Compound; Symmetry; System; Method; Calculated VBM–CBM gap [eV]
ordered Na0.5Li0.5AsSe2; Cm; +2% uniaxial strain along [010]; PBEsol; 0.49